r2SCAN meta-GGA run on TaC in #225, I trapped at a vacancy of C, 6 Ta and 12 C around the iodine atom finished: Bader charge on I = -0.57 e, volume of the I atom's Bader basin = 19.4 Å3